Simulation summary

compound  case  theory  shortest Ru-Cu distance [Å]  Bader charge of the Ru solute [e]  expansion normal to the boundary, relative to the clean one [Å]
Ru impurity in a Σ5(001) twist boundary of FCC Cu  substituting for Cu, 1.56 solute atoms per nm²  r2SCAN meta-GGA  2.62  -0.14  0.03